DFT results

Within AM05, selenium-site tellurium in TiSn₃S₆Se₂ (space group #5) (1 in 4) (remark: doubtful: it includes the strain energy of another functional's geometry) is found to have a substitutional energy of 0.6 eV. As substituting for Sb (site 1 of 4) in In3Ga2PSb4 (space group Imm2) (1 in 12) was studied in PET-OMat-S (machine-learned potential), where its substitutional energy equals -0.2 eV. Copper-site zinc in Cu₂CdSnSe₂Te₂ (space group #42) (1 in 8) was studied in optB88-vdW (remark: doubtful: it includes the strain energy of another functional's geometry), where its substitutional energy equals -0.5 eV. Oxygen-site carbon (site 3 of 4) in hexagonal yttrium indium oxide (space group #185) (1 in 18) was studied in MACE-MPA-0 (machine-learned potential), where its substitutional energy equals 8.5 eV. Cd substituting for Ge in Ge2As2Te5 (space group P-3m1) (1 in 8) was studied in SCAN (remark: doubtful: it includes the strain energy of another functional's geometry), where its substitutional energy equals -0.4 eV. Hg substituting for Ga in Mg3Ru3Ga2B (space group P31m) (1 in 6) was studied in BEEF-vdW (remark: doubtful: it includes the strain energy of another functional's geometry), where its substitutional energy equals 1.5 eV. Lanthanum-site calcium in fergusonite lanthanum niobate (1 in 4) was studied in DFT-PBEsol, where its substitutional energy equals 3.9 eV. Within r2SCAN+rVV10, copper-site nickel in CaCu₃Ir₄O₁₂ (space group #204) (1 in 6) (remark: doubtful: it includes the strain energy of another functional's geometry) is found to have a substitutional energy of -0.6 eV. Within DFT-HSE06, Hg substituting for Na in NaTlO2 (space group I41/amd) (1 in 8) (remark: doubtful: it includes the strain energy of another functional's geometry) is found to have a substitutional energy of 3.2 eV. Iridium-site cadmium in CuAu-type NbIr (1 in 16) was studied in DFT-HSE06 (remark: doubtful: it includes the strain energy of another functional's geometry), where its substitutional energy equals 1.6 eV. Palladium-site platinum in Pd₂P (space group #225) (1 in 16) was studied in DFT-PBEsol, where its substitutional energy equals 0.2 eV. Hafnium-site zirconium in HfIrCuAl (space group #216) (1 in 8) was studied in DFT-HSE06, where its substitutional energy equals 0.0 eV. Europium-site lanthanum in EuPt₄In (space group #216) (1 in 4) was studied in SevenNet-l3i5 (machine-learned potential), where its substitutional energy equals -0.8 eV. Ti substituting for W (site 4 of 4) in NbW7 (space group P4/mmm) (1 in 28) was studied in SevenNet-l3i5 (machine-learned potential), where its substitutional energy equals -0.4 eV. Ir substituting for Pd in ZrPd2O6 (space group P-31m) (1 in 6) was studied in DFT (LDA) (remark: doubtful: it includes the strain energy of another functional's geometry), where its substitutional energy equals -0.5 eV. Within N12, silver-site magnesium in Ag₂SnSSe₂ (space group #8) (1 in 12) (remark: doubtful: it includes the strain energy of another functional's geometry) is found to have a substitutional energy of -1.4 eV. Ag substituting for In in Rh2InSi (space group P4/mmm) (1 in 8) was studied in PET-OMat-S (machine-learned potential), where its substitutional energy equals -0.3 eV. Within DFT-PBEsol, yttrium-site lanthanum in Y₂MnIr₄Si₃ (space group #115) (1 in 8) (remark: not the ground state) is found to have a substitutional energy of 0.4 eV. Within DFT-r2SCAN, silver-site zinc (site 1 of 3) in Ag₅Cu₂ (space group #166) (1 in 20) (remark: doubtful) is found to have a substitutional energy of -0.2 eV. Pb substituting for Ge in Ca3GeN (space group Pm-3m) (1 in 8) was studied in DFT-r2SCAN, where its substitutional energy equals -0.3 eV. Zn substituting for Ni in BiNiF6 (space group R-3) (1 in 4) was studied in DFT-r2SCAN (remark: doubtful: the cells may differ in a second way, such as a distortion that only some of them made, so their differences needn't come from the stated change), where its substitutional energy equals -0.7 eV. Within PET-OMat-S (machine-learned potential), chlorine-site bromine in gadolinium oxychloride (space group #129) (1 in 8) is found to have a substitutional energy of 0.7 eV. Within PET-OMat-S (machine-learned potential), tellurium-site selenium in CsAlTe₂ (space group #15) (1 in 24) is found to have a substitutional energy of -0.6 eV. Titanium-site vanadium in NiAs-type titanium monoselenide (space group #194) (1 in 18) was studied in DFT (LDA) (remark: doubtful: it includes the strain energy of another functional's geometry), where its substitutional energy equals 1.4 eV. In substituting for Ge (site 1 of 4) in Ni6PtGe4 (space group P3m1) (1 in 12) was studied in DFT-PBEsol, where its substitutional energy equals 0.3 eV. Cd substituting for Al (next to 4 Sb) in In4Al3As2Sb5 (space group Cm) (1 in 9) was studied in MACE-MPA-0 (machine-learned potential), where its substitutional energy equals 0.3 eV. Ge substituting for In in InAsS (space group P21/m) (1 in 8) was studied in DFT-HSE06 (remark: doubtful: it includes the strain energy of another functional's geometry), where its substitutional energy equals 1.2 eV. Within DFT-HSE06, hafnium-site rhenium in NaCl-type hafnium carbide (1 in 16) is found to have a substitutional energy of 3.5 eV. Tungsten-site scandium (site 3 of 3) in W₃MoS₂Te₆ (space group #25) (1 in 6) was studied in DFT (LDA) (remark: doubtful: it includes the strain energy of another functional's geometry), where its substitutional energy equals -0.8 eV. Titanium-site molybdenum in TiCu₂Al₄ (space group #160) (1 in 4) was studied in PET-OMAD-S (machine-learned potential), where its substitutional energy equals 0.1 eV. Bismuth-site indium in Sr₃Pd₄Bi₂Sb₂ (space group #164) (1 in 8) was studied in DFT-r2SCAN, where its substitutional energy equals -0.4 eV. Gallium-site cadmium in Y₅Ru₂Ga (space group #69) (1 in 4) was studied in r2SCAN+SOC (remark: doubtful: it includes the strain energy of another functional's geometry), where its substitutional energy equals 0.5 eV.